Computed values

According to r2SCAN with a full core hole, an O atom (neighbours Ga at 1.88 Å (which has 4 O), In at 2.10 Å (5 O), In at 2.11 Å (4 O); 2.62 Å from the defect) at an O vacancy (charge 0; the missing O was bonded to 4 In; nearest metals In at 1.7 Å, In at 1.9 Å, In at 2.4 Å, In at 2.7 Å and In at 3.5 Å) in amorphous InGaZnO_x (In/Ga/Zn molar ratio 4/1/1) (1 eV broadening, energy scale calibrated to ZnO's measured peak) (remark: such values missed their lab check; a learned potential made the glass) has an O K-edge absorption onset at a cross section of 0.25 Mb of 531.85 eV, an O K-edge XAS centroid (528–548 eV) of 538.22 eV, a 1st peak energy in O K-XANES (of 2 peaks) of 534.9 eV and an E_peak (O K-edge XAS, 2nd of 2 peaks) of 545.4 eV.